First-principles data

According to LC-ωPBE-D3(BJ)/SMD//B3LYP-D4, the aqueous Al(OH)2(H2O)-OAl(OH)2(H2O) + H3PO4 reaction (Al–O cleavage, Al2O3 cluster model) (extra explicit waters: 3, etchant: 1 M, path: new group binds to the metal first) (remark: this method missed its lab check; the change with temperature is unreliable; the metal has fewer neighbors than in many solids, so may react far more easily than its film; the metal may hold too few waters; ωB97M-V's barriers on metals are below measured ones; forms with a further bridge, which can be much lower, were left out) has a log10 of the Eyring rate constant per bond (s⁻¹) at 80 °C and 1 M etchant of 5.3 and a log10 of the Eyring rate constant per bond (s⁻¹) at 160 °C and 1 M etchant of 6.7. At the PBE0-D3(BJ)/SMD//B3LYP-D4 level, aqueous Si-O scission with the HF/H3O⁺ pair as the etchant (Si(OSiH3)3-OH cluster for SiO2) (3 additional explicit water molecules, 1 M preassociated etchant, associative pathway) (remark: this method missed its lab check; the change with temperature is unreliable) shows a log10 of the pseudo-first-order Eyring rate constant per bond in s⁻¹ at 80 °C and 1 mol/L preassociated etchant of -0.4.